formula; space group; method; energy of mixing ΔE_mix (reference states: Ga2Al2PAs3 and Ga2Al2PSb3, both in space group Fmm2) [meV atom⁻¹]
ordered Ga0.5Al0.5P0.25Sb0.25As0.5; Fmm2; WC; 7.830